Simulation summary

rhombohedral CaLa<sub>2</sub>TiO<sub>6</sub> [R-3]
functional: HSE06
cell volume per atom: 14 Å^3/atom